DyOF (dysprosium oxide fluoride) (space group #166) by r²SCAN => electron effective mass 1.30 electron masses
C18H15N5O (space group #2) by r2SCAN+rVV10 => electrons per atom (filled shells, N 2p) 3.6, band centre from the valence band top (filled shells, N 2p) -4.25 eV
Y3NiSn5 (space group P-62m) by r²SCAN => volume 24.4 Å³ per atom
Mg2ZrZn4 (space group #71) by r²SCAN => mean Bader charge (Mg) 1.49 e, mean Bader charge (Zr) 1.31 e, mean Bader charge (Zn) -1.07 e